Computed values

We ran ωB97M-V/C-PCM//B3LYP-D4 on the aqueous oxidation of the Si-Ge bond of SiH(GeH3)(OH)-GeH3 (a cluster model of SiGe) by H2O2 with NH3 (3 further explicit waters, etchant at 1 mol/L, its parts already together, multistep oxidation) (remark: this method missed its lab check; ωB97M-V's barriers for Ge and SiGe are far above those from measured etch rates) and found that its Gibbs energy of activation at 25 °C taken as the largest increase from the reactants or any preceding minimum is 49.1 kJ mol⁻¹ and its common logarithm of the transition-state theory (TST) rate per bond per second with 1 molar pre-associated etchant at 25 °C is 4.2. We ran ωB97M-V/SMD//B3LYP-D4 on the oxidation of the Si–H bond in Si(OH)₃-H by ClO⁻ in water (3 further explicit waters, etchant at 1 mol/L, multistep oxidation) (remark: this method missed its lab check; only the oxidant's O transfer was searched, and its Cl transfer may be much faster) and found that its Gibbs energy of activation at 25 °C taken as the largest increase from the reactants or any preceding minimum is 72.5 kJ mol⁻¹, its base-10 logarithm of the per-bond Eyring rate in s⁻¹ at 25 °C and an etchant concentration of 1 mol L⁻¹ is 0.1 and its log_10 of the per-bond second-order Eyring rate constant (M⁻¹ s⁻¹) at 25 °C in the dilute limit is 0.1. When the aqueous oxidation of the Si-Si bond of Si(SiH3)(OH)2-SiH3 (a cluster model of silicon) by H2O2 (no further explicit waters, etchant at 1 mol/L, one-step oxidation) is calculated with r2SCAN-D4/SMD//B3LYP-D4 (remark: this method missed its lab check), the Gibbs energy of activation at 25 °C taken as the largest increase from the reactants or any preceding minimum is 69.9 kJ mol⁻¹ and the base-10 logarithm of the per-bond Eyring rate in s⁻¹ at 25 °C and an etchant concentration of 1 mol L⁻¹ is 0.5. When the splitting of Sn(OH)₃-OSn(OH)₃ (SnO₂ model cluster) at the Sn–O bond by H₂O₂ (its O–O bond remaining unbroken) under aqueous conditions (3 further explicit waters, etchant at 1 mol/L, an alternative to the lowest path found, a path on which the metal first binds the new group) is calculated with ωB97M-V/C-PCM//B3LYP-D4 (remark: this method missed its lab check; rough, as a constrained structure stands in for a saddle; the metal has fewer neighbors than in many solids, so may react far more easily than its film; the metal may hold too few waters; ωB97M-V's barriers on metals are below measured ones; forms with a further bridge, which can be much lower, were left out), the Gibbs energy of activation at 25 °C taken as the largest increase from the reactants or any preceding minimum is 47.6 kJ mol⁻¹. When the aqueous cleavage of the Si-Ge bond of SiH3-GeH3 (a cluster model of SiGe) by HF with H3O⁺ (3 further explicit waters, etchant at 1 mol/L, its parts already together, an alternative to the lowest path found, associative path) is calculated with r2SCAN-D4/SMD//B3LYP-D4 (remark: this method missed its lab check; ωB97M-V's barriers for Ge and SiGe are far above those from measured etch rates), the Gibbs energy of activation at 25 °C taken as the largest increase from the reactants or any preceding minimum is 128.4 kJ mol⁻¹. When the aqueous cleavage of the Si-F bond of Si(OH)3-F by OH⁻ (no further explicit waters, etchant at 1 mol/L, associative path) is calculated with r2SCAN-D4/SMD//B3LYP-D4 (remark: this method missed its lab check; with so few waters the barrier may be far off), the Gibbs energy of activation at 25 °C taken as the largest increase from the reactants or any preceding minimum is 56.0 kJ mol⁻¹ and the base-10 logarithm of the per-bond Eyring rate in s⁻¹ at 25 °C and an etchant concentration of 1 mol L⁻¹ is 3.0. We ran ωB97M-V/C-PCM//B3LYP-D4 on the aqueous cleavage of the Si-O bond of Si(NH2)3-OSiH3 (a cluster model of silicon oxynitride) by HF with HCl (3 further explicit waters, etchant at 1 mol/L, its parts already together, associative path) (remark: this method missed its lab check; probably overstates the barrier, as another protonated group would leave first) and found that its activation free energy at 25 °C (largest rise from the reactants or any earlier minimum, on or off the pathway) is 95.4 kJ mol⁻¹ and its common logarithm of the transition-state theory (TST) rate per bond per second with 1 molar pre-associated etchant at 25 °C is -3.9. When H₂O₂ cleavage of the Al-N bond in Al(NH₂)₂(NH₃)-NHAl(NH₂)₂(NH₃), a cluster model of AlN, in aqueous solution, with the O-O bond of H₂O₂ left intact (3 further explicit waters, etchant at 1 mol/L, a path on which the metal first binds the new group) is calculated with ωB97M-V/C-PCM//B3LYP-D4 (remark: this method missed its lab check; the metal has fewer neighbors than in many solids, so may react far more easily than its film; the metal may hold too few waters; ωB97M-V's barriers on metals are below measured ones; forms with a further bridge, which can be much lower, were left out), the activation free energy at 25 °C (largest rise from the reactants or any earlier minimum, on or off the pathway) is 42.0 kJ mol⁻¹ and the base-10 logarithm of the per-bond Eyring rate in s⁻¹ at 25 °C and an etchant concentration of 1 mol L⁻¹ is 5.4. When the aqueous Al–Sb oxidation reaction between H₂O₂ and the AlCl₂(H₂O)–SbH₂ molecular cluster model of AlSb (3 further explicit waters, etchant at 1 mol/L, multistep oxidation) is calculated with LC-ωPBE-D3(BJ)/SMD//B3LYP-D4 (remark: this method missed its lab check; the metal has fewer neighbors than in many solids, so may react far more easily than its film; the metal may hold too few waters; ωB97M-V's barriers on metals are below measured ones), the Gibbs energy of activation at 25 °C taken as the largest increase from the reactants or any preceding minimum is 58.4 kJ mol⁻¹ and the base-10 logarithm of the per-bond Eyring rate in s⁻¹ at 25 °C and an etchant concentration of 1 mol L⁻¹ is 2.6. When the aqueous cleavage of the Si-N bond of Si(SiH3)2(NH2)-NHSiH3 (a cluster model of silicon-rich nitride) by HF with H3O⁺ (3 further explicit waters, etchant at 1 mol/L, its parts already together, associative path) is calculated with r2SCAN-D4/SMD//B3LYP-D4 (remark: this method missed its lab check; probably overstates the barrier, as another protonated group would leave first; rough, as its top isn't a saddle; ωB97M-V's Si-N barriers are far below those from measured etch rates), the Gibbs energy of activation at 25 °C taken as the largest increase from the reactants or any preceding minimum is 19.8 kJ mol⁻¹ and the common logarithm of the transition-state theory (TST) rate per bond per second with 1 molar pre-associated etchant at 25 °C is 9.3. We ran LC-ωPBE-D3(BJ)/SMD//B3LYP-D4 on the Si-H bond of Si(OSiH₃)(SiH₃)₂-H, a model cluster for native silicon oxide, oxidized by aqueous H₂O₂ with added NH₃ (3 further explicit waters, etchant at 1 mol/L, its parts already together, multistep oxidation) (remark: this method missed its lab check) and found that its Gibbs energy of activation at 25 °C taken as the largest increase from the reactants or any preceding minimum is 102.2 kJ mol⁻¹ and its common logarithm of the transition-state theory (TST) rate per bond per second with 1 molar pre-associated etchant at 25 °C is -5.1. When aqueous Si-N scission with H₂F₃⁻ as the etching species (Si(CH₃)(NH₂)₂-NHSiH₃ cluster for SiCN) (3 further explicit waters, etchant at 1 mol/L, an alternative to the lowest path found, associative path) is calculated with PBE0-D3(BJ)/SMD//B3LYP-D4 (remark: this method missed its lab check; rough, as a constrained structure stands in for a saddle; ωB97M-V's Si-N barriers are far below those from measured etch rates), the Gibbs energy of activation at 25 °C taken as the largest increase from the reactants or any preceding minimum is 38.8 kJ mol⁻¹. When Ge–Si oxidation by HO₂⁻(aq) in SiGe modeled as the Ge(SiH₃)(OH)F-SiH₃ cluster (3 further explicit waters, etchant at 1 mol/L, multistep oxidation) is calculated with LC-ωPBE-D3(BJ)/SMD//B3LYP-D4 (remark: this method missed its lab check; ωB97M-V's barriers for Ge and SiGe are far above those from measured etch rates), the activation free energy at 25 °C (largest rise from the reactants or any earlier minimum, on or off the pathway) is 58.7 kJ mol⁻¹ and the base-10 logarithm of the per-bond Eyring rate in s⁻¹ at 25 °C and an etchant concentration of 1 mol L⁻¹ is 2.5. We ran PBE0-D3(BJ)/SMD//B3LYP-D4 on the aqueous cleavage of the Si-N bond of Si(OSiH3)(NH2)2-NHSiH3 (a cluster model of silicon oxynitride) by H2F3⁻ (3 further explicit waters, etchant at 1 mol/L, associative path) (remark: this method missed its lab check; probably overstates the barrier, as another protonated group would leave first; ωB97M-V's Si-N barriers are far below those from measured etch rates) and found that its Gibbs energy of activation at 25 °C taken as the largest increase from the reactants or any preceding minimum is 56.8 kJ mol⁻¹ and its base-10 logarithm of the per-bond Eyring rate in s⁻¹ at 25 °C and an etchant concentration of 1 mol L⁻¹ is 2.9. We ran LC-ωPBE-D3(BJ)/SMD//B3LYP-D4 on neutral hydrolysis of the Si–O bond in the Ti silicate model cluster SiF₃-OTi(OH)₃ in water (3 further explicit waters, in pure water, associative path) (remark: this method missed its lab check; the vibrations don't confirm a saddle; the metal has fewer neighbors than in many solids, so may react far more easily than its film; the metal may hold too few waters; forms with a further bridge, which can be much lower, were left out) and found that its Gibbs energy of activation at 25 °C taken as the largest increase from the reactants or any preceding minimum is 56.5 kJ mol⁻¹ and its log₁₀(k_TST/s⁻¹) per bond (pure H₂O, 25 °C) is 2.9. When H₃PO₄-assisted hydrolysis of the Si–N bond in the SiCN cluster model SiF₃-N(CH₃)₂ in aqueous solution (3 further explicit waters, etchant at 1 mol/L, associative path) is calculated with PBE0-D3(BJ)/SMD//B3LYP-D4 (remark: this method missed its lab check; rough, as its top isn't a saddle; ωB97M-V's Si-N barriers are far below those from measured etch rates), the Gibbs energy of activation at 25 °C taken as the largest increase from the reactants or any preceding minimum is 58.8 kJ mol⁻¹ and the base-10 logarithm of the per-bond Eyring rate in s⁻¹ at 25 °C and an etchant concentration of 1 mol L⁻¹ is 2.5.